(112̄0)-oriented rhombohedral ordered Cd₀.₈Zn₀.₂S₀.₂Se₀.₈ surface [R3m], film thickness 8.4 Å by DFT-PBEsol -> calculated Eg^dir 1.482 eV
Nb₃TeCl₇, V_Cl[0] (site 2 of 3) in a sheet, calculated in a cell of 33 atoms by DFT-PBEsol -> total magnetization of the cell 1 Bohr magnetons, largest local spin magnetic moment μ_spin 0.105 Bohr magnetons
hexagonal Y₃PdIn₅ [P6̄2m] by DFT (r2SCAN) -> heat of formation -0.7 eV atom⁻¹
VW8 [I4/mmm], (100) surface, 18.8 Å film by DFT (r2SCAN) -> surface energy 4.3 J m⁻²
RuCo3Cu2 [Amm2] by GAM -> density of states N(E) averaged over approximately EF ± 0.4 eV 0.976 states/eV per atom, spin polarisation of the electronic states near the Fermi level -38.78 %, largest local spin magnetic moment μ_spin 1.819 Bohr magnetons
monoclinic Sb₆S₃Se₂Te₄ [Cm], ultrathin sheet, 2-layer slab by PET-OMAD-S+D3(BJ) (machine-learned potential) -> cleaving energy 0.7 J m⁻²
TiNb3CN3 [R3m] by SevenNet-0 (machine-learned potential) -> lowest optical phonon frequency at Γ (imaginary shown as negative) 83.36 1/cm
trigonal IrAg₂CuAl₄ [P3m1] by hybrid DFT (HSE06) -> density of states N(E) averaged over approximately EF ± 0.2 eV 0.199 states/eV per atom
TaSn3S6Se2 [Pm] by optB86b-vdW (remark: doubtful: it includes the strain energy of another functional's geometry) -> heat of formation -0.6 eV atom⁻¹
tetragonal Ca₂Ni₃CuGa₄ [P4̄m2], Ni_Ga[0] (site 3 of 3), 30-atom supercell, referenced to the pure elements by r²SCAN+rVV10 -> E_f 1.3 eV
cubic AgAuPdSn [F4̄3m] by PET-OMat-S (machine-learned potential) (remark: without LO-TO splitting) -> maximum zone-center phonon frequency (no LO-TO splitting) 127 1/cm
tetragonal Na₂TlNbO₄ [I4̄2m] by DFT-PBEsol -> conduction-band effective mass 0.64 m_0
monoclinic Cu₂Ag₂TiTe₄ [C2] by DFT-PBEsol -> heat of formation -0.3 eV atom⁻¹
trigonal Ga₅AlP₃As₃ [P3m1] by DFT (r2SCAN) -> unit-cell edge length a 3.934 Å, c 19.27 Å
WTiO4 [I41md], (110) surface, 7.1 Å film by DFT (r2SCAN) -> density of states N(E) averaged over approximately EF ± 0.2 eV 0.295 states/eV per atom
TaWS2Se2 [P3m1], In substituting for W, 1 in 4 by MS0 (remark: doubtful: it includes the strain energy of another functional's geometry) -> substitutional energy 4.0 eV